DFT-LDA run on SnP2O6F2 in P-3, 2D slab, layer count 2 finished: ionization potential = 8.87 eV
rMS-RPBEl run on Y2PdAs2 in P63mc, (11-20) surface, 6.4 Å film finished: ionization potential = 3.70 eV
r2SCAN meta-GGA run on platinum(IV) sulfide (PtS2), 2D slab finished: ionization potential = 6.64 eV
MS2 run on NiAs-type magnesium selenide(11-20), slab thickness = 11.5 Å finished: ionization potential = 6.06 eV
GGA-PBEsol run on SrS3 in P-421m, (100) surface, 10.0 Å film finished: ionization potential = 5.21 eV
GGA-PBEsol run on CdHg2Zn2S5 in R3m, (11-20) surface, 8.0 Å film finished: ionization potential = 5.88 eV
r2SCAN meta-GGA run on iridium bismuth sulfide IrBiS in Pca21, (100) surface, slab thickness = 6.1 Å finished: ionization potential = 4.60 eV
rev-vdW-DF2 run on BeCd2SeTe2 in I-4m2, (100) surface, 6.4 Å film finished: ionization potential = 5.27 eV
HSE06 hybrid DFT run on magnesium lead selenide MgPbSe2 in C2/m, (100) surface, slab thickness = 16.2 Å finished: ionization potential = 4.66 eV
r²SCAN+rVV10 run on sodium peroxide (NaO) in Immm, (010) surface, slab thickness = 4.8 Å finished: ionization potential = 3.83 eV
vdW-DF3-opt1 run on pseudobrookite-type Sc2TiO5(001), slab thickness = 15.0 Å finished: ionization potential = 7.40 eV
r²SCAN+D3(BJ) run on PdSnSe4 in C2/m, sheet, 2 layers finished: ionization potential = 5.85 eV